DFT results

- gaseous SO2, name: sulfur dioxide: r²SCAN-D4//ωB97X-D3(BJ) (remark: not checked against measurements) IE_ad 12.02 eV, electron affinity (vertical) 0.86 eV, E(neutral) − E(anion) at the anion's equilibrium geometry 1.48 eV
- single Nb atom on freestanding pristine graphene, relaxed adsorption geometry: r²SCAN+rVV10 (remark: this method missed its lab check) out-of-plane distance from the centre plane of the sheet 2.07 angstrom
- F/a-Al2O3 at 7.2 F atoms nm⁻², surface Al atom (bonded to F and 3 O; 1.6 Å below the adsorbate-free surface's top heavy atom) beside intact adsorbed HF, surface concentration Γ = 0.90 nm⁻²: r²SCAN+rVV10 (remark: one small patch, and a learned potential made the glass; the surface is metastable, as it has a lower form; at best metastable, as a reacted form is lower; a bond of the surface opens) Al–F bond length 1.65 angstrom, length of the shortest aluminum–oxygen bond 1.76 angstrom, Al-O bond length (max) 1.85 angstrom
- bare (111) face of copper, reaction Mo(MeCp)(CO)2(NO) → Mo(MeCp)(CO)2* + NO* (Mo(MeCp)(CO)2(NO) = dicarbonyl(methylcyclopentadienyl)(nitrosyl)molybdenum), 0.88 nm² supercell: r²SCAN+rVV10 (remark: this method missed its lab check on barriers; a structure isn't fully relaxed) activation energy from the adsorbed state 0.49 eV, transition-state energy referenced to the reactants at infinite separation -0.79 eV